formula	theory	remark	result
amorphous Ge29Si13Te42Se16	r²SCAN+rVV10	a learned potential made the glass	dens. 4.760 g cm⁻³; Young's modulus of elasticity 22.4 GPa; mean coordination number (MCN) 2.80; average bond distance 2.553 Å; formation energy -0.0384 eV per atom
amorphous Si82Zr18 oxide	r²SCAN+rVV10	a learned potential made the glass	dens. 2.695 g cm⁻³; Young's modulus of elasticity 65.0 GPa; average number of nearest neighbors per cation 4.19; average bond distance 1.705 Å; formation energy -3.06 eV per atom
amorphous Ge16In12Se72	r²SCAN+rVV10	a learned potential made the glass	dens. 4.593 g cm⁻³; Young's modulus of elasticity 18.7 GPa; mean coordination number (MCN) 2.76; average bond distance 2.486 Å; formation energy -0.248 eV per atom
amorphous Hf-La-Y-O-N (cation ratio Hf:La:Y = 82:10:8, N/(N+O) = 0.32)	r²SCAN+rVV10	a learned potential made the glass	dens. 9.088 g cm⁻³; Young's modulus of elasticity 146 GPa; average number of nearest neighbors per cation 6.08; average bond distance 2.193 Å; formation energy -3.07 eV per atom
amorphous TaZnNbO$_{x}$ (Ta:Zn:Nb = 51:29:20)	r²SCAN+rVV10	a learned potential made the glass	dens. 6.371 g cm⁻³; Young's modulus of elasticity 79.6 GPa; average number of nearest neighbors per cation 5.24; average bond distance 1.964 Å; formation energy -2.71 eV per atom
amorphous LaYSrO$_{x}$ (La:Y:Sr = 54:36:10)	r²SCAN+rVV10	a learned potential made the glass	dens. 5.612 g cm⁻³; Young's modulus of elasticity 81.1 GPa; average number of nearest neighbors per cation 6.08; average bond distance 2.398 Å; formation energy -3.63 eV per atom
amorphous TiAlSiNbO$_{x}$ (Ti:Al:Si:Nb = 38:30:17:15)	r²SCAN+rVV10	a learned potential made the glass	dens. 3.545 g cm⁻³; Young's modulus of elasticity 99.9 GPa; average number of nearest neighbors per cation 4.92; average bond distance 1.854 Å; formation energy -3.12 eV per atom
amorphous Fe64B27Hf9	r2SCAN	a learned potential made the glass	dens. 8.365 g cm⁻³; mean coordination number (MCN) 11.8; average bond distance 2.483 Å; formation energy -0.0570 eV per atom
amorphous Sb40Ge27S33	r²SCAN+rVV10	a learned potential made the glass	dens. 4.782 g cm⁻³; Young's modulus of elasticity 34.2 GPa; mean coordination number (MCN) 2.98; average bond distance 2.572 Å; formation energy -0.0493 eV per atom
amorphous SiSe (atomic ratio Si:Se = 50:50)	r²SCAN+rVV10	a learned potential made the glass	dens. 3.229 g cm⁻³; Young's modulus of elasticity 32.5 GPa; mean coordination number (MCN) 3.01; average bond distance 2.321 Å; formation energy -0.230 eV per atom
amorphous indium aluminum gallium oxide (Al/(In+Al+Ga) = 0.2, Ga/(In+Al+Ga) = 0.16)	r²SCAN+rVV10	a learned potential made the glass	dens. 5.932 g cm⁻³; Young's modulus of elasticity 108 GPa; average number of nearest neighbors per cation 5.20; average bond distance 2.052 Å; formation energy -2.09 eV per atom
amorphous TiLaO$_{x}$ (Ti:La = 87:13)	r²SCAN+rVV10	a learned potential made the glass	dens. 4.256 g cm⁻³; Young's modulus of elasticity 109 GPa; average number of nearest neighbors per cation 5.90; average bond distance 2.039 Å; formation energy -3.38 eV per atom
amorphous Ge–Si–Se (37 at.% Ge, 24 at.% Si and 39 at.% Se)	r²SCAN+rVV10	a learned potential made the glass	dens. 4.187 g cm⁻³; Young's modulus of elasticity 44.7 GPa; mean coordination number (MCN) 3.22; average bond distance 2.408 Å; formation energy -0.0865 eV per atom
amorphous Si87Sr7B6 oxynitride with 23% N	r²SCAN+rVV10	a learned potential made the glass	dens. 2.634 g cm⁻³; Young's modulus of elasticity 84.9 GPa; average number of nearest neighbors per cation 4.12; average bond distance 1.770 Å; formation energy -2.45 eV per atom
amorphous TiLaGeO$_{x}$ (Ti:La:Ge = 50:26:24)	r²SCAN+rVV10	a learned potential made the glass	dens. 4.688 g cm⁻³; Young's modulus of elasticity 86.8 GPa; average number of nearest neighbors per cation 5.74; average bond distance 2.107 Å; formation energy -3.06 eV per atom
amorphous SiAlBPO$_{x}$ (Si:Al:B:P = 62:20:12:6)	r²SCAN+rVV10	a learned potential made the glass	dens. 2.295 g cm⁻³; Young's modulus of elasticity 69.0 GPa; average number of nearest neighbors per cation 3.90; average bond distance 1.618 Å; formation energy -2.90 eV per atom
amorphous Fe–Ta–Si–B (77 at.% Fe, 10 at.% Ta, 6 at.% Si and 7 at.% B)	r2SCAN	a learned potential made the glass	dens. 8.732 g cm⁻³; mean coordination number (MCN) 12.4; average bond distance 2.580 Å; formation energy 0.0528 eV per atom
amorphous Al-Si-O-N (cation ratio Al:Si = 90:10, N/(N+O) = 0.27)	r²SCAN+rVV10	a learned potential made the glass	dens. 3.080 g cm⁻³; Young's modulus of elasticity 177 GPa; average number of nearest neighbors per cation 4.36; average bond distance 1.818 Å; formation energy -2.64 eV per atom
amorphous Zn40In28Sn25Ga7 oxide	r²SCAN+rVV10	a learned potential made the glass	dens. 6.186 g cm⁻³; Young's modulus of elasticity 103 GPa; average number of nearest neighbors per cation 4.97; average bond distance 2.051 Å; formation energy -1.71 eV per atom
amorphous hafnium titanium oxide (Ti/(Hf+Ti) = 0.38)	r²SCAN+rVV10	a learned potential made the glass	dens. 7.414 g cm⁻³; Young's modulus of elasticity 144 GPa; average number of nearest neighbors per cation 6.10; average bond distance 2.051 Å; formation energy -3.56 eV per atom
amorphous Hf64Al18Zr18 oxide	r²SCAN+rVV10	a learned potential made the glass	dens. 7.956 g cm⁻³; Young's modulus of elasticity 161 GPa; average number of nearest neighbors per cation 6.22; average bond distance 2.077 Å; formation energy -3.63 eV per atom
amorphous As–Te–Se–S (27 at.% As, 36 at.% Te, 30 at.% Se and 7 at.% S)	r²SCAN+rVV10	a learned potential made the glass	dens. 4.874 g cm⁻³; Young's modulus of elasticity 17.9 GPa; mean coordination number (MCN) 2.36; average bond distance 2.550 Å; formation energy 0.0357 eV per atom
amorphous Co–Hf–B (68 at.% Co, 16 at.% Hf and 16 at.% B)	r2SCAN	a learned potential made the glass	dens. 10.15 g cm⁻³; mean coordination number (MCN) 11.9; average bond distance 2.524 Å; formation energy -0.0987 eV per atom
amorphous AlLaSiO$_{x}$ (Al:La:Si = 66:23:11)	a learned potential	-	dens. 3.819 g cm⁻³; atomic density 75.61 atoms/nm³; coordination number averaged over all cations 4.928